When the band of the rock of CH3 bonded to N (the 2nd highest in wavenumber of 3 such; 2 modes per cell) at the reacting site after the step Si-H* + HfCp(NMe2)3 → Si-Hf(C5H5)(NMe2)2* + HNMe2 on Si(100)-(2×1), with one H on each dimer atom (1.2 nm² cell) is calculated with r²SCAN+rVV10 (remark: the product may have lower forms), the harmonic wavenumber (intensity-weighted mean) is 1145 cm-1 and the harmonic wavenumber with D in place of H is 923 cm-1.
We ran rev-vdW-DF2 on the band of the twist of SiH2 bonded to I and O (mixed with the rock of SiH2 bonded to I and O; one mode per cell) at the reacting site before the step O-SiH2I* + H2O → O-SiH2(OH)* + HI (earlier: SiH2I2 binds at O-H and loses I as HI) on α-cristobalite SiO2(101) surface with 4.9 single silanol groups per nm² (cell covering 1.6 square nanometres) (remark: such values missed their lab check in r2SCAN+rVV10) and found that its harmonic wavenumber is 700 cm-1.
We ran rev-vdW-DF2 on the band of the O-H stretch of OH bonded to two In (one mode per cell) at the reacting site before the step O-H* + HfCl4 → O-HfCl3* + HCl on hydroxylated bixbyite-type In2O3(111) (3.4 bridging OH nm⁻²) (cell covering 1.8 square nanometres) (remark: such values missed their lab check in r2SCAN+rVV10) and found that its harmonic wavenumber is 3669 cm-1.
When the band of the bend of OH bonded to two Hf (the 3rd highest in wavenumber of 3 such; 2 modes per cell) at the reacting site after the step O-H* + SiMe3(NMe2) → O-SiMe3* + HNMe2 on hydroxylated m-HfO2(001) with 7.6 bridging OH/nm² (cell covering 1.1 square nanometres) is calculated with DFT-PBEsol (remark: such values missed their lab check in r2SCAN+rVV10; the product may have lower forms), the harmonic wavenumber (intensity-weighted mean) is 779 cm-1.
We ran r²SCAN+rVV10 on a gain peak (mostly the scissor of NH2 bonded to two Si) in the infrared difference spectrum (after less before, reacting groups only, field normal to the surface, 20 cm-1 line width) of the step N-MoCl4* + NH3 → N-MoCl3(NH2)* + HCl (earlier: MoCl5 binds at N-H and loses Cl as HCl; one surface proton had also moved) on (0001) surface of β-Si3N4 bearing 6.0 NH2 and 6.0 NH per square nanometer (cell covering 1.5 square nanometres) (remark: such values missed their lab check in r2SCAN+rVV10; the product may have lower forms) and found that its harmonic wavenumber is 1597 cm-1.
We ran ωB97X-D3(BJ) on gaseous BH3⁺ (doublet, cation of: borane) and found that its harmonic wavenumber (mode 1 of 6 in ascending order) is 580 cm-1, its harmonic wavenumber (mode 2 of 6 in ascending order) is 866 cm-1, its harmonic wavenumber (mode 3 of 6 in ascending order) is 1047 cm-1, its harmonic wavenumber (mode 4 of 6 in ascending order) is 1860 cm-1, its harmonic wavenumber (mode 5 of 6 in ascending order) is 2230 cm-1 and its harmonic wavenumber (mode 6 of 6 in ascending order) is 2877 cm-1.
We ran rev-vdW-DF2 on the band of the in-plane vibration of H bonded to three Mo (the lower in wavenumber of 2 such; one mode per cell) at the reacting site before the step Br* + H* → HBr (earlier: HBr dissociates at a bond to H) on bare Mo(110) (1.1 nm² cell) (remark: such values missed their lab check in r2SCAN+rVV10) and found that its harmonic wavenumber is 777 cm-1.
We ran rev-vdW-DF2 on the band of the scissor of NH2 bonded to Ga (mixed with the antisymmetric deformation of NH3 bonded to Ga; the highest in wavenumber of 4 such; one mode per cell) on GaN(0001) with NH2 and NH3 coadsorbed in a 3:1 ratio and occupying all top-layer Ga sites (cell covering 1.0 square nanometres) (remark: the slab has an unscreened polarization field) and found that its harmonic wavenumber is 1642 cm-1.
We ran rev-vdW-DF2 on the band of the bend of OH bonded to two Al (the highest in wavenumber of 3 such; 3 modes per cell) at the reacting site before the step O-H* + SiMe3(NMe2) → O-SiMe3* + HNMe2 on hydroxylated α-Al2O3(0001) slab bearing 15.3 bridging OH per square nanometer of surface (cell covering 1.4 square nanometres) (remark: such values missed their lab check in r2SCAN+rVV10) and found that its harmonic wavenumber (intensity-weighted mean) is 909 cm-1.
We ran DFT-PBEsol on a H–H defect pair (H_i–H_i) in 2H-MoS2 in #194 (2H polytype, at the measured lattice, charge 0, Ci symmetry, local vibrational mode: the 2nd highest of 4, mainly a rattling of the whole H2 molecule) and found that its harmonic wavenumber is 658 cm-1.
When the band of the antisymmetric Si-C stretch of CH3 bonded to Si (mixed with the rock of CH3 bonded to Si; one mode per cell) at the reacting site after the step SiMe3(NMe2) → SiMe3* + NMe2* on bare AlN(10-10) (cell covering 0.9 square nanometres) is calculated with r²SCAN+rVV10 (remark: the product may have lower forms), the harmonic wavenumber is 706 cm-1.
We ran r²SCAN+rVV10 on the band of the rock of CH2 bonded to C and N (mixed with the rock of CH3 bonded to C; rock of CH3 bonded to N; the higher in wavenumber of 2 such; 2 modes per cell) at the reacting site after the step O-H* + Hf(NEtMe)4 → O-Hf(NEtMe)3* + HNEtMe on Ge(100)-(2×1) with coadsorbed OH and H (one pair per dimer, all OH along one edge of the dimer row) (cell covering 1.3 square nanometres) (remark: the product may have lower forms) and found that its harmonic wavenumber (intensity-weighted mean) is 1162 cm-1.
When a F–B defect pair (F_i–B_C) in 4H-SiC in #186 (4H polytype, charge 0, Cs symmetry, local vibrational mode: the 2nd highest of 2, in a phonon gap) is calculated with PBEsol at r²SCAN's lattice (remark: its lab check passed, but had no case like this), the harmonic wavenumber is 659 cm-1.
We ran r²SCAN+rVV10 on the band of the wag of AsH2 bonded to Si (one mode per cell) at the reacting site after the step AsH3(g) → AsH2* + H* (at the two atoms of one dimer (bare Si and bare Si)) on clean Si0.5Ge0.5(001)-2×1 (cell covering 2.5 square nanometres) (remark: the product may have lower forms) and found that its harmonic wavenumber is 591 cm-1 and its harmonic wavenumber with D in place of H is 443 cm-1.
When a C–Be defect pair (C_O–Be_Ga) in β-Ga2O3 (charge +3, at a 6-fold site of Ga and a 4-fold site of O, C1 but nearly Cs symmetry, local vibrational mode: the highest of 3, an asymmetric O-C-O stretch) is calculated with RPBE at r²SCAN's lattice (remark: its lab check passed, but had no case like this), the harmonic wavenumber is 1338 cm-1.
When Y-site Si in cubic Y2O3 in #206 (charge -1, C1 symmetry, local vibrational mode: the highest of 3) is calculated with PBEsol at r²SCAN's lattice (remark: its lab check passed, but had no case like this), the harmonic wavenumber is 723 cm-1.
We ran PBEsol at r²SCAN's lattice on a Ti–B defect pair (Ti_Mg–B_Mg) in B1 MgO (charge +2, C1 but nearly Cs symmetry, local vibrational mode: the highest of 4) (remark: its lab check passed, but had no case like this) and found that its harmonic wavenumber is 1144 cm-1.
We ran ωB97X-D3(BJ) on gaseous GeHBr2⁺ (singlet, cation of: dibromogermyl radical) and found that its harmonic wavenumber (mode 1 of 6 in ascending order) is 107 cm-1, its harmonic wavenumber (mode 2 of 6 in ascending order) is 343 cm-1, its harmonic wavenumber (mode 3 of 6 in ascending order) is 424 cm-1, its harmonic wavenumber (mode 4 of 6 in ascending order) is 454 cm-1, its harmonic wavenumber (mode 5 of 6 in ascending order) is 695 cm-1 and its harmonic wavenumber (mode 6 of 6 in ascending order) is 2261 cm-1.
We ran PBEsol at r²SCAN's lattice on an O–Si defect pair (O_i–Si_Zr) in m-ZrO2 (charge 0, at a 3-fold site of O, C1 symmetry, local vibrational mode: the 2nd highest of 2, mainly a stretch of O-Si) (remark: its lab check passed, but had no case like this; the structure may be metastable in r2SCAN) and found that its harmonic wavenumber is 864 cm-1.
When Si on Hf's site in HfSiO4 in I41/amd (charge 0, Cs symmetry, local vibrational mode: the 4th highest of 4, mostly of atoms other than the defect's Si, in a phonon gap) is calculated with DFT-r2SCAN (remark: its lab check passed, but had no case like this; the structure may be metastable in r2SCAN; may lie within the host's longitudinal optical band), the harmonic wavenumber is 720 cm-1, the harmonic wavenumber (³⁰Si in place of ²⁸Si at the defect's Si) is 719 cm-1 and the harmonic wavenumber (¹⁸O in place of ¹⁶O at an O 1.74 Å from the defect's Si) is 702 cm-1.
We ran RPBE at r²SCAN's lattice on N on O's site in Si2N2O in Cmc21 (charge -1, Cs symmetry, local vibrational mode: the highest of 2, an asymmetric Si-N-Si stretch) (remark: its lab check passed, but had no case like this) and found that its harmonic wavenumber is 1263 cm-1.